Computed values

[r2SCAN+SOC] Au2Ga2Sn(0001) slab in #194, film 6.4 angstroms in thickness: calculated band gap = 0.00 eV
[HSE06] ZrNi5B2(100) slab in #71, film 5.1 angstroms in thickness: calculated band gap = 0.00 eV
[optB88-vdW] Nb2Te3(100) slab in #12, film 18.6 angstroms in thickness: calculated band gap = 0.00 eV
[SCAN] ordered In0.5Al0.5P0.5Sb0.5(010) slab in #9, film 17.0 angstroms in thickness: calculated band gap = 1.14 eV
[HSE06] In3Al2SbAs4 in Cm: calculated band gap = 0.84 eV
[HSE06+D3] ZrP2O6F2 in #164, 2D form, 2 layers thick: calculated band gap = 6.13 eV
[HSE06] SrPd2Si2(100) slab in #139, film 8.5 angstroms in thickness: calculated band gap = 0.00 eV
[HSE06] Rh3Ga(111) slab in #221, film 10.9 angstroms in thickness: calculated band gap = 0.00 eV
[HSE06] NiAs-type IrSn(110) slab in #194, film 10.4 angstroms in thickness: calculated band gap = 0.00 eV
[PBEsol+DMFT] HfFe2Ge in Fm-3m, (110) surface, 4.2 Å film: calculated band gap = 0.00 eV
[HSE06] Cs2In2As2O(010) slab in #12, film 8.7 angstroms in thickness: calculated band gap = 1.50 eV
[r2SCAN] TiTe4, (110) film, about 14 Å thick, with Se for the outermost Te: calculated band gap = 0.00 eV
[LDA] CsScS2(11-20) slab in #160, film 9.6 angstroms in thickness: calculated band gap = 1.63 eV
[HSE06] V2WSi3Ge3 in C2: calculated band gap = 0.00 eV
[PBEsol] titanium in #229: calculated band gap = 0.00 eV [lab value: band gap = 0 eV (β (bcc), metallic, no gap)]
[HSE06] Pd5Ni7, (100) film, about 12 Å thick ({10-12} on the underlying hexagonal axes), with Ge for the outermost Pd: calculated band gap = 0.00 eV